DFT results

r2SCAN+rVV10 gives triclinic C8H8BrNO (P-1, No. 2) an electron effective mass m* along a direction tilted 20° from the reciprocal axis b* of 6.3 m₀, an electron effective mass along a direction 17° from [1−11] of 12 m₀ and an electron effective mass along a direction 21° from [1−1−1] of 14 m₀.